According to r2SCAN, Cd substituting for Zn (site 1 of 2) in Zn in R-3m (3.7% Cd) (remark: doubtful: the result may owe much to the strain of another method's geometry) has a density of states within about 0.4 eV of the Fermi level of 0.191 states/eV per atom. According to PBEsol, Ba3SrCa2Pd3Ag3 in C2, monoclinic has a density of states within about 0.4 eV of the Fermi level of 0.503 states/eV per atom, a shear modulus (Hill average) of 16.06 GPa, a Young's modulus (Hill average) of 41.88 GPa, a highest zone-centre vibration of the computed cell of 163.3 cm⁻¹, an energy of mixing from BaSrPdAg and BaCaPdAg in the Amm2 structure of 1.070 meV/atom and a Poisson's ratio (Hill average) of 0.304. At the vdW-DF-cx level, a Sn-on-Ga substitution in YPd5Ga in P4/mmm, tetragonal (1 of 4 replaced) shows a density of states within about 0.4 eV of the Fermi level of 0.335 states/eV per atom. According to r2SCAN, ZrCoGe in Pnma has a density of states within about 0.4 eV of the Fermi level of 0.672 states/eV per atom. According to r2SCAN+SOC, Cd substituting for Mg in Mg2AuAg in P4/mmm (1 in 16) has a density of states within about 0.4 eV of the Fermi level of 0.272 states/eV per atom. At the PBEsol level, Ga substituting for Al (site 1 of 2) in TiNbAl2 in I-4m2 (1 in 18) shows a density of states within about 0.4 eV of the Fermi level of 0.652 states/eV per atom. According to r2SCAN, a neutral Pt-on-Fe antisite (site 2 of 2) in Fe2Pt in Pnma, orthorhombic (periodic cell with 24 atoms) has a density of states within about 0.4 eV of the Fermi level of 0.624 states/eV per atom, a spin polarisation near the Fermi level of -60.00 %, a net spin moment of the cell of 48.55 μB and a largest spin moment on one atom of 3.207 μB. At the r2SCAN level, Fe6BGe2 in P-62m, hexagonal shows a density of states within about 0.4 eV of the Fermi level of 0.448 states/eV per atom, a spin polarisation near the Fermi level of -58.67 % and a largest spin moment on one atom of 2.490 μB. According to HSE06, ZrTa4Co in P4/mmm, tetragonal has a density of states within about 0.4 eV of the Fermi level of 0.866 states/eV per atom. According to r2SCAN+SOC, TiMoGe4 in C2/m, monoclinic has a density of states within about 0.4 eV of the Fermi level of 0.359 states/eV per atom. According to HSE06, Al substituting for Ge in MgYGe in I4/mmm (1 in 10) has a density of states within about 0.4 eV of the Fermi level of 0.306 states/eV per atom. According to r2SCAN, a Se-on-Te substitution in La5Co2Te in Fmmm, orthorhombic (1 of 4 replaced) (remark: doubtful: this method may have relaxed the cell to another structure than the given one) has a density of states within about 0.4 eV of the Fermi level of 0.960 states/eV per atom.